r2SCAN+rVV10 gives amorphous SiO2-SrO-Y2O3 (molar ratio 75.9:17.1:7) (remark: a learned potential made the glass) a density (d) of 3.121 g/cc, a Young's modulus E of 67.7 GPa, a mean cation coordination number of 4.81, an average nearest-neighbor bond length of 1.975 Å and a formation energy per atom of -3.15 eV atom⁻¹.